Simulation summary

Crystal  Functional  Remark  Electrical resistivity due to phonon scattering at 673 K, current along a [μΩ·cm]  Electrical resistivity due to phonon scattering at 673 K, current along c [μΩ·cm]  Average electrical resistivity over crystal directions at 673 K, phonon scattering only [μΩ·cm]
delafossite platinum cobaltate  PBEsol + Boltzmann transport  the same calculation in r2SCAN missed its lab check; may not be converged  6.21  1160  9.29